{"formula": "Sr2Mn2OSe2F2", "sg": "I4/mmm", "case": "pressure: 12 GPa", "xc": "HSE12s", "largest on-site spin moment [μ_B]": 4.532}
{"formula": "GeH3Cl", "sg": "Cmc21", "case": "pressure: 3 GPa", "xc": "rVV10", "average volume per atom [Å^3/atom]": 13.2}